Computed values

[r2SCAN meta-GGA] LaTiGaGe2 (I-4m2) (remark: doubtful): ρph(300 K) in the ab plane = 151.3 uOhm cm, ρc (phonon-limited, 300 K) = 163.5 uOhm cm, e-ph coupling constant = 0.580, electron mean free path λ (300 K) = 2.564 nm
[EAM (force field)] PtAg5 (#189): cell volume per atom = 16 Å³ per atom
[HISS] ordered Hf0.5Ti0.5Si2 (#12): theoretical E_gap = 0.0 eV
[Stillinger-Weber (force field)] Cd3Hg2Te5 (I-4m2) (remark: without LO-TO splitting): highest phonon wavenumber at q = 0 (without LO–TO splitting) = 201 cm-1